DFT results

Task: estimate the r²SCAN+U result for O3-LiCrO₂.
Answer: magnetic moment 0.0 μ_B/atom

Q: What does DFT (r2SCAN) give for tetragonal LiMnP (P4/nmm)?
A: The theoretical density is 3.14 g cm⁻³, the ΔE vs. competing phases is -109 meV per atom and the atomization energy per atom is 3.50 eV/atom.
Experiment gives LiMnP (P4/nmm) a density of 3.05 g/cm³ (LiMnP type, measured density).

Task: estimate the DFT (r2SCAN) result for monoclinic NiSiP (P2₁/c).
Answer: volume 13 Å³/atom

Q: What does r²SCAN+rVV10 give for monoclinic K₃Cu₄S₄ (P2/m)?
A: The magnetic moment is 0.0 μ_B/atom.

Q: What does DFT (r2SCAN) give for orthorhombic CsAgCl₂ (Cmcm)?
A: The theoretical density is 4.30 g cm⁻³, the ΔE vs. competing phases is -4 meV per atom and the atomization energy per atom is 3.01 eV/atom.

Q: What does DFT (r2SCAN) give for Rb2W4O13 (P6)?
A: The volume is 15 Å³/atom.

Task: estimate the r²SCAN+rVV10 result for tetragonal ThGeTe (I4/mmm).
Answer: lowest zone-center optical phonon frequency -101 cm-1 and maximum phonon frequency ω_max at the Gamma point (no NAC) 193 cm-1

Task: estimate the DFT (r2SCAN) result for cubic PaTc₂Sb (Fm-3m).
Answer: magnetic moment 0.0 μ_B/atom

Q: What does DFT (r2SCAN) give for orthorhombic YNbCo₂Ge₄ (Immm)?
A: The magnetic moment is 0.0 μ_B/atom.

Task: estimate the DFT (r2SCAN) result for Zn(SCN)2 (Fdd2).
Answer: enthalpy of formation 0.0 eV/atom

Task: estimate the DFT (r2SCAN) result for rhombohedral NaSnP (R3m).
Answer: total (electronic + ionic) dielectric constant 14

Task: estimate the DFT (r2SCAN) result for rhombohedral BaHgO₂ (R-3m).
Answer: enthalpy of formation -1.8 eV/atom

Task: estimate the r²SCAN+rVV10 result for orthorhombic AgBaLuSe₃ (Cmcm).
Answer: theoretical Kane energy EP of the lowest direct interband transition 0.13 eV and theoretical blueshift of the optical absorption onset from the electronic band gap 0.50 eV

Task: estimate the DD-r²SCANH with spin-orbit coupling result for hexagonal MoSeS (P-6m2).
Answer: minimum direct energy gap less the fundamental gap with the dielectric-dependent hybrid DD-r²SCANH 0.24 eV

Q: What does DFT (r2SCAN) give for Th3CSb (Cmcm)?
A: The theoretical density is 10.51 g cm⁻³, the ΔE vs. competing phases is 16 meV per atom, the atomization energy per atom is 6.25 eV/atom and the DOS at EF is 0.73 per eV per atom.

Q: What does DD-r²SCANH give for Li2BeCl4 (I-4)?
A: The theoretical energy gap is 9.7 eV.